Computed values

NaBiF4 (Pmn21) / HSE06 / theoretical energy gap: 6.0 eV